r²SCAN predicts that SrMg11Ni (C2/m) has an unscreened Drude plasma energy of 4.60 eV, a smallest principal Drude plasma energy ħω_p of 4.36 eV, a first (lowest) plasmon energy of 10.70 eV, a plasmonic quality factor −ε_1/ε_2 at 633 nm of 1.2, a solar energy absorption of an opaque layer of 21 % and a light transmittance τ_v of a 10 nm layer of 24 %.
r²SCAN predicts that B20 PtAl (P213) has an unscreened Drude plasma energy of 2.91 eV, a first (lowest) plasmon energy of 21.34 eV, a solar energy absorption of an opaque layer of 45 %, a light transmittance τ_v of a 10 nm layer of 25 % and a mean interband ε″ (800–2500 nm) of 26.
r²SCAN gives MgIn5Sn2 (Pbam) an unscreened Drude plasma energy of 7.50 eV, a smallest principal Drude plasma energy ħω_p of 7.13 eV, a first (lowest) plasmon energy of 11.70 eV, a plasmonic quality factor −ε_1/ε_2 at 633 nm of 2.1, a solar energy absorption of an opaque layer of 11 % and a light transmittance τ_v of a 10 nm layer of 13 %.
r²SCAN predicts that CrFe2Ni9 (P4/mmm) has an unscreened Drude plasma energy of 4.12 eV, a smallest principal Drude plasma energy ħω_p of 3.83 eV, a first (lowest) plasmon energy of 11.49 eV, a plasmonic quality factor −ε_1/ε_2 at 633 nm of 0.36, a solar energy absorption of an opaque layer of 33 % and a light transmittance τ_v of a 10 nm layer of 14 %.
r²SCAN gives SrPd2Sn2 (P21/m) an unscreened Drude plasma energy of 4.90 eV, a smallest principal Drude plasma energy ħω_p of 3.49 eV, a first (lowest) plasmon energy of 11.85 eV, a plasmonic quality factor −ε_1/ε_2 at 633 nm of 1.2, a solar energy absorption of an opaque layer of 32 % and a light transmittance τ_v of a 10 nm layer of 45 %.
r²SCAN gives Rh5Zn4Si (P4/mmm) an unscreened Drude plasma energy of 5.16 eV, a smallest principal Drude plasma energy ħω_p of 3.79 eV, a first (lowest) plasmon energy of 19.56 eV, a plasmonic quality factor −ε_1/ε_2 at 633 nm of 0.17, a solar energy absorption of an opaque layer of 40 % and a light transmittance τ_v of a 10 nm layer of 30 %.
r²SCAN predicts that Cu12ZnAl3 (P4/mmm) has an unscreened Drude plasma energy of 8.34 eV, a smallest principal Drude plasma energy ħω_p of 8.07 eV, a first (lowest) plasmon energy of 13.20 eV, a plasmonic quality factor −ε_1/ε_2 at 633 nm of 4.7, a solar energy absorption of an opaque layer of 20 % and a light transmittance τ_v of a 10 nm layer of 56 %.
r²SCAN gives Pd2AgGa8 (C2/m) an unscreened Drude plasma energy of 5.30 eV, a smallest principal Drude plasma energy ħω_p of 4.56 eV, a first (lowest) plasmon energy of 13.60 eV, a plasmonic quality factor −ε_1/ε_2 at 633 nm of 0.58, a solar energy absorption of an opaque layer of 26 % and a light transmittance τ_v of a 10 nm layer of 14 %.